Calculated properties

Crystal	Space group	Case	Method	Remark	Result
ScInS₂ (scandium indium sulfide)	R3̄m	Inᵢ center	r²SCAN with HSE06 band edges	-	ε(+/-) − Ev 0.60 eV; Ec − ε(+/-) 0.23 eV
ScRh₃Si₇ (scandium rhodium silicide)	R3̄c	neutral V(Rh) center, Rh-rich growth conditions	r²SCAN	-	ΔEf 4.06 eV
MgHgSi2As4	I-4	(110) surface, ending in As over MgSi, from the bulk band edges	r²SCAN	-	EA 3.99 eV
HgGa₂Se₂ (mercury gallium selenide)	R3̄m	(0001) slab, Se-terminated, with Ga beneath and, on the other side, Hg-terminated, with Se beneath	r²SCAN+rVV10	-	mean surface excess energy per unit area 0.16 J/m^2; energy per unit area to cleave the crystal 19.9 meV Å⁻²; average tensile surface stress (τ11 + τ22)/2 0.0 N/m
ferroelectric lithium tantalate	R3c	Zr(Li) center, growth conditions most conducive to defect formation	r²SCAN with HSE06 band edges	-	formation energy with the Fermi level at midgap -3.56 eV
intermetallic TaMnRuRh (111)	F4̄3m	Mn-terminated, with Ru beneath and, on the other side, Rh-terminated, with Ta beneath	r²SCAN	-	mean surface excess energy per unit area 2.75 J/m^2; average tensile surface stress (τ11 + τ22)/2 2.8 N/m
Li₀.₅Ag₀.₅TaO₃	R3c	disordered solid solution	HSE06	-	computed band gap with SOC 3.87 eV
Cs₄Mg₃H₁₀ (cesium magnesium hydride)	Cmce	Tb(Mg) center, 8f position, fractional coordinates 0, 0.12, 0.84, with the compound's decomposition products as reservoirs	r²SCAN with HSE06 band edges	-	formation energy E_f of the defect with charge +1 for a Fermi level at the top of the valence band -1.42 eV; formation energy E_f of the defect with charge 0 for a Fermi level at the top of the valence band 1.58 eV; formation energy E_f of the defect with charge -1 for a Fermi level at the top of the valence band 5.65 eV; formation energy E_f of the defect with charge -2 for a Fermi level at the top of the valence band 10.32 eV
RbMg(CO₃)F (101̄0)	P6̄2m	O-terminated, with Rb beneath, from the bulk band edges	r²SCAN	-	VBM depth below vacuum 6.51 eV
kotulskite (palladium monotelluride)	-	migration of the Pd vacancy, path: the easiest that leads in all three directions	r²SCAN on a learned potential's paths	-	migration energy for three-dimensional diffusion 0.90 eV
intermetallic MgCu₄In (111)	F4̄3m	In-terminated, with Cu beneath	r²SCAN	-	E_vac − EF 4.46 eV
α-Al2O3	R-3c	Si on Al's site next to Zn on Al's site	HSE06	some electrons of Si_Al–Zn_Al(-4) may be the host's own; Si_Al–Zn_Al(-4) may not be converged; some electrons of Si_Al(-3) may be the host's own	binding energy of the complex for n-type limit, EF = Ec (energy released on pairing) -0.61 eV
MgZnSe2	P-4m2	Se migration by the interstitial mechanism, path: the easiest	r²SCAN+rVV10 on a learned potential's paths	-	migration energy 0.39 eV
BaSr₂GaO₄F	I4/mcm	V(Sr) center	r²SCAN with HSE06 band edges	further charges may be stable	zero-phonon line for electron capture in charge state -1 4.12 eV; structural relaxation energy after a defect of charge -1 captures an electron 1.32 eV; average phonon energy ⟨ħω⟩ for electron trapping at a defect of charge -1 49 meV; lower limit on the Huang–Rhys factor for electron capture by a center of charge -1 26.7; classical barrier height Eb for radiationless electron capture at defect charge -1 1.49 eV; luminescence band maximum for radiative capture of an electron by the defect with charge -1 2.80 eV
Y₂Mo₃O₁₂ (yttrium molybdate)	P4̄2₁m	Mg(Y) center, growth conditions most conducive to defect formation	r²SCAN with HSE06 band edges	-	formation energy with the Fermi level at midgap 1.53 eV
GaAl3As4	P-43m	Si on Ga's site, in the growth that favours it most	r²SCAN with HSE06 band edges	-	formation energy with the Fermi level at midgap 0.32 eV
NaLi3(NH2)4	I-4	(112) surface, ending in NaLiH over H and, on the other side, ending in LiH over LiH and NH2	r²SCAN	-	mean surface excess energy per unit area 0.23 J/m^2; average tensile surface stress (τ11 + τ22)/2 -0.1 N/m
BaCa₂Si₃O₉ (010)	P1̄	terminated by O (out of SiO), with BaO, Si (out of SiO) and O beneath	r²SCAN	-	outward shift δz of outer O atoms with respect to mid-slab -0.11 Å
BaPt₄As₆ (barium platinum arsenide)	C2/c	(001) slab, terminated by half a plane of BaPt₂, with As beneath, from the bulk band edges	HSE06	-	VBM depth below vacuum 3.95 eV
HgCd2Te3	Cmc21	F on Te's site, site 4a at 0 0.17 0.37, in the growth that favours it most	r²SCAN+rVV10 with HSE06 band edges	-	formation energy with the Fermi level at midgap 1.24 eV
vanadium dioxide(R)	-	(110) slab, O-terminated, with V₂O₂ beneath	r²SCAN	-	average surface stress (fxx + fyy)/2 (positive in tension) 2.0 N/m
Ca5AgO6	C2/m	(111) surface, ending in Ca2O2 over CaAgO2, from the bulk band edges	r²SCAN	-	EA 3.04 eV
Ba6Fe25S27	P-4m2	neutral S vacancy, site 2g at 0 0.5 0.73, S-rich	r²SCAN	-	E_f (unrelaxed) 3.47 eV; total magnetic moment change ΔM 0.0 μ_B
MnSiF₆ (manganese hexafluorosilicate)	R3̄	(011̄2) slab, F-terminated, with 2 F beneath	r²SCAN+U	-	magnetic moment within the atomic spheres of the uppermost Mn atoms 4.23 μ_B
MgCrO₄ (magnesium chromate)	Cmcm	(112) slab, O-terminated, with O beneath, from the bulk band edges	r²SCAN	-	EA 5.73 eV
BaP₁₀ (barium phosphide)	Cmc2₁	C(P) center, on the 4a site, fractional coordinates 0, 0.45, 0.94	r²SCAN with HSE06 band edges	-	PL band width W(300 K) for electron capture by the 0 state 0.35 eV
BaYAgSe₃ (barium yttrium silver selenide)	Cmcm	Sr(Ag) center	HSE06	-	ε(+/0) − Ev 2.03 eV; Ec − ε(+/0) 0.04 eV
K₃OI	Pm3̄m	V(K) center	r²SCAN+rVV10 with HSE06 band edges	further charges may be stable	number of unpaired spins in charge state 0 1; number of unpaired spins in charge state -1 0.00
YPd₂Si₂ (yttrium palladium silicide)	I4/mmm	(001) slab, Y-terminated, with Si beneath and, on the other side, Si-terminated, with 2 Pd beneath	r²SCAN	-	mean surface excess energy per unit area 1.78 J/m^2; average tensile surface stress (τ11 + τ22)/2 0.3 N/m
YB₃O₆ (yttrium metaborate)	Ibam	(011) slab, O-terminated, with O and B beneath, from the bulk band edges	r²SCAN	-	VBM depth below vacuum 7.99 eV
Pd₃P₂S₈ (palladium thiophosphate)	P3̄m1	migration of the Pd vacancy, ion charge: 2, path: the easiest	r²SCAN+rVV10 on a learned potential's paths	-	migration energy 1.47 eV
Cu6SnWS8	F-43m	(110) surface, ending in half a plane of Cu4S4 over Cu2SnWS4, from the bulk band edges	r²SCAN	-	EA 4.29 eV